Computed values

Na3Al2(PO4)3 (Ia-3d) by r2SCAN -> net magnetic moment μ 0.00 Bohr magnetons per atom
Ta9Au8C6 (P-3) by r2SCAN -> net magnetic moment μ 0.00 Bohr magnetons per atom
KBa3InAs2Te2 (P2/m) by r2SCAN+rVV10 -> net magnetic moment μ 0.00 Bohr magnetons per atom
spinel Lu2CdS4 by r2SCAN -> net magnetic moment μ 0.00 Bohr magnetons per atom
Sc3NiPd2 (P4/mmm) by r2SCAN -> net magnetic moment μ 0.00 Bohr magnetons per atom
okayamalite (Ca2SiB2O7) by r2SCAN -> net magnetic moment μ 0.00 Bohr magnetons per atom
Ti3GaN (Pm-3m) by r2SCAN -> net magnetic moment μ 0.00 Bohr magnetons per atom
WNiB2 (Cmcm) by r2SCAN (remark: the magnetic order is undecided) -> net magnetic moment μ 0.00 Bohr magnetons per atom
SrAuO2 (C2/m) by r2SCAN -> net magnetic moment μ 0.00 Bohr magnetons per atom
Bi2O2Se (I4/mmm) by r2SCAN+D4 -> net magnetic moment μ 0.00 Bohr magnetons per atom
scheelite-type ErVO4 by r2SCAN (remark: 4f moments left out) -> net magnetic moment μ 0.00 Bohr magnetons per atom
Al4SiO8 (C2/m) by r2SCAN -> net magnetic moment μ 0.00 Bohr magnetons per atom